## hydrogen-terminated silicon (110) with one Si-H bond per top-layer atom, etch step (*Si)SiF3 + HF(g) → *SiH + SiF4(g) (HF breaking the last Si-Si back bond; once the site has reacted with 2 HF), 1.25 nm² surface cell
transition-state theory on HSE06-D3(BJ)//r2SCAN+rVV10 with a ωB97M-V cluster correction results
remark: r2SCAN+rVV10 missed its lab check on barriers
log10 of the rate of crossing the barrier in s⁻¹ (from the gas at 1 Torr, per free site, 25 °C): -23.3
log10 of the rate of crossing the barrier in s⁻¹ (from the gas at 1 Torr, per free site, 250 °C): -12.3
log10 of the rate of crossing the barrier in s⁻¹ (from the gas at 1 Torr, per free site, 600 °C): -6.3
log10 of the rate constant of crossing the barrier in s⁻¹ (from the adsorbed state, 25 °C): -16.9

## α-cristobalite SiO2(101) with 4.9 single silanols per nm², reaction O-SiH2(NEt2)* + NH2 → O-SiH(NEt2)* + NH3 (hydrogen abstraction by a radical; following O-H* + SiH2(NEt2)2 → O-SiH2(NEt2)* + HNEt2; the grafted Si is bonded to one O of the surface), 1.63 nm² cell
transition-state theory on HSE06-D3(BJ)//r2SCAN+rVV10 with a CCSD(T) cluster correction results
remark: not checked against measurements; depends by tenths of an eV on whether the radical is hydrogen-bonded; depends on whether the radical takes a hydrogen bond
log10 of the rate of crossing the barrier in s⁻¹ (from the gas at 1 Torr, per free site, 100 °C): 2.2
log10 of the rate of crossing the barrier in s⁻¹ (from the gas at 1 Torr, per free site, 200 °C): 2.2
log10 of the rate of crossing the barrier in s⁻¹ (from the gas at 1 Torr, per free site, 300 °C): 2.2
log10 of the rate of crossing the barrier in s⁻¹ (from the gas at 1 Torr, per free site, 400 °C): 2.2
log10 of the rate constant of crossing the barrier in s⁻¹ (from the adsorbed state, 100 °C): 8.5
log10 of the rate constant of crossing the barrier in s⁻¹ (from the adsorbed state, 200 °C): 9.2